Calculated properties

- Bi5S8 [F-43m]: r2SCAN+rVV10 (remark: doubtful: the cell's symmetry or starting geometry may have kept it from a lower structure) DOS near EF (about ±0.4 eV) 0.302 states/eV per atom